Simulation summary

1. SrNiCuAl (R3m): PBEsol C13 22.78 GPa, C33 94.91 GPa, C44 16.17 GPa, polarization-averaged intraband plasma energy 5.379 eV, ħω_p,ab 6.226 eV, direction-averaged ρλ 11.39 10⁻¹⁶ Ω m²